{"formula": "cubic KNbO3", "case": "+0.75% biaxial strain in the (001) plane", "xc": "DFT-PBEsol", "energy relative to the unstrained cell [meV/atom]": 1.821, "mean in-plane stress, positive in tension [GPa]": 3.360}
{"formula": "Au1 Cu1 Sn2", "sg": "No. 44", "case": "-1.5% uniaxial strain along [010]", "xc": "MACE-MPA-0 (machine-learned potential)", "energy relative to the unstrained cell [meV/atom]": 1.521, "uniaxial stress, positive in tension [GPa]": -1.537}
{"formula": "PbSnSSe", "sg": "Pmm2", "case": "-1.5% biaxial strain in the (001) plane", "xc": "optB86b-vdW", "energy relative to the unstrained cell [meV/atom]": 3.899, "mean in-plane stress, positive in tension [GPa]": -1.500}
{"formula": "FeSi-type RuSi", "sg": "P213", "case": "+2.4% biaxial strain in the (001) plane", "xc": "DFT-PBEsol", "energy relative to the unstrained cell [meV/atom]": 13.62, "mean in-plane stress, positive in tension [GPa]": 6.966}
{"formula": "FeCo2NiB2", "sg": "Cm", "case": "-1% biaxial strain in the (010) plane", "xc": "PET-OMat-S (machine-learned potential)", "energy relative to the unstrained cell [meV/atom]": 2.230, "mean in-plane stress, positive in tension [GPa]": -4.167}
{"formula": "8H-ZnS", "case": "+1.2% biaxial strain in the (0001) plane", "xc": "DFT (r2SCAN)", "energy relative to the unstrained cell [meV/atom]": 2.687, "mean in-plane stress, positive in tension [GPa]": 1.992}
{"formula": "ordered H2Mg0.5Zn0.5O2", "sg": "No. 12", "case": "+0.75% uniaxial strain along [010]", "xc": "PBE+D3(BJ)", "energy relative to the unstrained cell [meV/atom]": 0.199, "uniaxial stress, positive in tension [GPa]": 0.980}
{"formula": "ordered WS0.75Se1.25", "sg": "No. 156", "case": "+1% biaxial strain in the (0001) plane", "xc": "PET-OMat-S+D3(BJ) (machine-learned potential)", "energy relative to the unstrained cell [meV/atom]": 2.848, "mean in-plane stress, positive in tension [GPa]": 2.368}
{"formula": "InAlO3", "sg": "R3c", "case": "+2% biaxial strain in the (0001) plane", "xc": "DFT (LDA)", "energy relative to the unstrained cell [meV/atom]": 11.80, "mean in-plane stress, positive in tension [GPa]": 9.187}
{"formula": "zinc-blende BN", "case": "+3% uniaxial strain along [111], other dimensions held", "xc": "DFT (r2SCAN)", "energy relative to the unstrained cell [meV/atom]": 15.28, "uniaxial stress, positive in tension [GPa]": 27.23}
{"formula": "Pd1 Si2 Ti1", "sg": "No. 26", "case": "-2% biaxial strain in the (010) plane", "xc": "PET-MAD-S 1.6 (machine-learned potential)", "energy relative to the unstrained cell [meV/atom]": 5.205, "mean in-plane stress, positive in tension [GPa]": -3.082}
{"formula": "C7 Si1", "sg": "No. 215", "case": "+2.4% biaxial strain in the (001) plane", "xc": "DFT-PBE", "energy relative to the unstrained cell [meV/atom]": 18.83, "mean in-plane stress, positive in tension [GPa]": 17.54}
{"formula": "wolframite NiWO4", "case": "-1.2% uniaxial strain along [001]", "xc": "PET-OMat-S (machine-learned potential)", "energy relative to the unstrained cell [meV/atom]": 1.118, "uniaxial stress, positive in tension [GPa]": -2.666}
{"formula": "Ti2CN", "sg": "R-3m", "case": "+0.75% biaxial strain in the (0001) plane", "xc": "PET-OMat-S (machine-learned potential)", "energy relative to the unstrained cell [meV/atom]": 1.823, "mean in-plane stress, positive in tension [GPa]": 3.911}
{"formula": "Al1 Ga3 In2 N6", "sg": "No. 8", "case": "+1.5% biaxial strain in the (001) plane", "xc": "GFN1-xTB (tight binding)", "energy relative to the unstrained cell [meV/atom]": 2.862, "mean in-plane stress, positive in tension [GPa]": 2.119}
{"formula": "Ag3 Cd1 Sn1 Zn3", "sg": "No. 25", "case": "+1.6% biaxial strain in the (100) plane", "xc": "MACE-MPA-0 (machine-learned potential)", "energy relative to the unstrained cell [meV/atom]": 2.102, "mean in-plane stress, positive in tension [GPa]": 1.067}
{"formula": "ordered Cd0.4Zn0.6S0.6Se0.4", "sg": "No. 160", "case": "-1.5% uniaxial strain along [0001]", "xc": "DFT (LDA)", "energy relative to the unstrained cell [meV/atom]": 1.481, "uniaxial stress, positive in tension [GPa]": -1.398}
{"formula": "Pb5CdTe6", "sg": "C2/m", "case": "+4.5% uniaxial strain along [010]", "xc": "LAK", "energy relative to the unstrained cell [meV/atom]": 3.574, "uniaxial stress, positive in tension [GPa]": 1.142}
{"formula": "Ge2 Si2 Ti3 V1", "sg": "No. 47", "case": "+1.6% biaxial strain in the (001) plane", "xc": "DFT-PBE", "energy relative to the unstrained cell [meV/atom]": 3.260, "mean in-plane stress, positive in tension [GPa]": 2.240}
{"formula": "Al2 La1 O6 Y1", "sg": "No. 121", "case": "-3% biaxial strain in the (001) plane", "xc": "SevenNet-0 (machine-learned potential)", "energy relative to the unstrained cell [meV/atom]": 19.62, "mean in-plane stress, positive in tension [GPa]": -10.29}
{"formula": "BaSrTi2O6", "sg": "P4/mmm", "case": "+0.75% biaxial strain in the (100) plane", "xc": "rigid-ion Morse (force field)", "energy relative to the unstrained cell [meV/atom]": 0.948, "mean in-plane stress, positive in tension [GPa]": 1.636}
{"formula": "P6 Pb1 Sn2 Zn3", "sg": "No. 115", "case": "-1.2% biaxial strain in the (100) plane", "xc": "DFT-PBE", "energy relative to the unstrained cell [meV/atom]": 2.997, "mean in-plane stress, positive in tension [GPa]": -1.639}
{"formula": "Te2 Zr1", "case": "nanosheet, +1% uniaxial strain along a shortest lattice vector", "xc": "CHGNet 0.3.0 (machine-learned potential)", "energy relative to the unstrained cell [meV/atom]": 0.146, "uniaxial stress, positive in tension [N/m]": 0.112}
{"formula": "AlSiGeTaO8", "sg": "I-4m2", "case": "+0.5% biaxial strain in the (001) plane", "xc": "DFT (LDA)", "energy relative to the unstrained cell [meV/atom]": 0.587, "mean in-plane stress, positive in tension [GPa]": 2.259}
{"formula": "Ga2 In1 O6 Sc1", "sg": "No. 146", "case": "+1% biaxial strain in the (0001) plane", "xc": "DFT-PBE", "energy relative to the unstrained cell [meV/atom]": 2.353, "mean in-plane stress, positive in tension [GPa]": 3.564}
{"formula": "cuprite (Cu2O)", "case": "+2.25% shear strain between [001] and [110]", "xc": "PET-OMat-S (machine-learned potential)", "energy relative to the unstrained cell [meV/atom]": 0.031, "shear stress [GPa]": 0.009}
{"formula": "Al2 C1 Te1", "sg": "No. 160", "case": "+4.5% shear strain between [1-100] and [0001]", "xc": "DFT (r2SCAN)", "energy relative to the unstrained cell [meV/atom]": 3.220, "shear stress [GPa]": 1.155}
{"formula": "Na2 O6 Si2 Zn1", "sg": "No. 43", "case": "+2.25% uniaxial strain along [010]", "xc": "PET-OMat-S+D3(BJ) (machine-learned potential)", "energy relative to the unstrained cell [meV/atom]": 1.453, "uniaxial stress, positive in tension [GPa]": 1.607}
{"formula": "2H-Si0.5Ge0.5", "case": "+1.2% biaxial strain in the (11-20) plane", "xc": "DFT-PBEsol", "energy relative to the unstrained cell [meV/atom]": 3.598, "mean in-plane stress, positive in tension [GPa]": 2.214}
{"formula": "ordered Ba0.5Sr0.5HfO3", "sg": "No. 123", "case": "+1% biaxial strain in the (110) plane", "xc": "DFT-PBEsol", "energy relative to the unstrained cell [meV/atom]": 2.746, "mean in-plane stress, positive in tension [GPa]": 3.308}
{"formula": "ordered Zn2Sn0.5Si0.5O4", "sg": "No. 82", "case": "-1.5% biaxial strain in the (110) plane, other dimensions held", "xc": "DFT-PBEsol", "energy relative to the unstrained cell [meV/atom]": 4.449, "mean in-plane stress, positive in tension [GPa]": -3.832}
{"formula": "ordered Zr0.25Ti0.75Si0.75Ge0.25", "sg": "No. 6", "case": "-0.75% biaxial strain in the (001) plane", "xc": "PET-OMat-S (machine-learned potential)", "energy relative to the unstrained cell [meV/atom]": 1.410, "mean in-plane stress, positive in tension [GPa]": -1.885}